Calculated properties

Within r²SCAN, silicon incorporated on the boron sublattice (Si(B)) in rhombohedral Ba2SrB2O6 (R-3m) (substitution level 1/8) is found to have a calculated largest E_g near the Fermi energy of 1.898 eV and a calculated ε(lowest unoccupied) − ε(highest occupied) of 1.898 eV.
Within WC, the trigonal CoNi2 (0001) surface (P-3m1) (t_film = 12.0 Å) is found to have a near-Fermi-level density of states (DOS, window half-width ≈ 0.2 eV) of 1.262 states/eV per atom, a spin polarisation in the vicinity of the Fermi level of -74.65 % and a largest on-site spin moment of 1.696 Bohr magnetons.
Within PBEsol, a neutral Xe interstitial in CsCaN3O6 (R3) (44-atom cell, from the pure elements) is found to have an energy of formation of 2.38 eV.
triclinic Fe6Pd3PtNi4 (P1) was studied in HSE06 (remark: doubtful: the cells may be in different spin or electronic states, so their differences needn't come from the stated change), where its near-Fermi-level density of states (DOS, window half-width ≈ 0.4 eV) equals 0.356 states/eV per atom, its spin polarisation in the vicinity of the Fermi level equals -42.55 % and its largest on-site spin moment equals 3.333 Bohr magnetons.
the orthorhombic GaAl2PAs2 (100) surface (Immm) (t_film = 3.6 Å) was studied in vdW-DF-cx (remark: doubtful: it includes the strain energy of another functional's geometry), where its E_surf equals 0.69 J/m².
Within PBEsol, tetragonal SrIr2SnSb (P4/nmm) is found to have a compression modulus of 122 GPa.
Within r2SCAN+rVV10, germanium incorporated on the aluminum sublattice (Ge(Al)) in rhombohedral MgAu4Zn2Al (R-3m) (substitution level 1/4) is found to have a near-Fermi-level density of states (DOS, window half-width ≈ 0.4 eV) of 0.246 states/eV per atom.
Within r2SCAN+SOC, Hf substituting for Zr (next to 2 N and 2 O) in Zr8N3O2 (C2/m) (1 in 16) is found to have a near-Fermi-level density of states (DOS, window half-width ≈ 0.4 eV) of 0.474 states/eV per atom.
A neutral Fe-on-Ti antisite in TiFe4In (F-43m) (24-atom cell) was studied in PBEsol+DMFT, where its max. long-lived d moment (PM state) equals 2.535 Bohr magnetons and its largest equal-time local magnetic moment of any d shell equals 2.765 Bohr magnetons.
N substituting for O (site 3 of 3) in a sheet of NpSeO5 (10% N) was studied in LDA+U, where its total magnetic moment per cell equals 1 Bohr magnetons and its largest on-site spin moment equals 1.098 Bohr magnetons.
MgNiSi (P4/nmm) was studied in PBEsol, where its near-Fermi-level density of states (DOS, window half-width ≈ 0.4 eV) equals 0.512 states/eV per atom.
Within HSE06, the orthorhombic LaRh6In5 (010) surface (Cmmm) (t_film = 13.6 Å) (remark: doubtful: it includes the strain energy of another functional's geometry) is found to have an E_surf of 1.39 J/m².
Within LDA, a neutral Ti interstitial in Ti4Zr2C5 (R-3m) (33-atom cell, from the pure elements) (remark: doubtful: it includes the strain energy of another functional's geometry) is found to have an energy of formation of 0.81 eV.
orthorhombic La12Sc6CoPt11 (Amm2) was studied in HSE06, where its near-Fermi-level density of states (DOS, window half-width ≈ 0.4 eV) equals 0.805 states/eV per atom.
Indium incorporated on the aluminum sublattice (In(Al)) in orthorhombic Ga5AlSb6 (Pmm2) (substitution level 1/4) was studied in PBEsol, where its substitution energy equals 0.17 eV.
Within r²SCAN, a neutral antimony monovacancy (V(Sb)) (next to 2 Al and 2 Ga) in tetragonal ordered Ga0.75Al0.25Sb (P-4m2) (32-atom supercell) is found to have a calculated ε(lowest unoccupied) − ε(highest occupied) of 0.000 eV.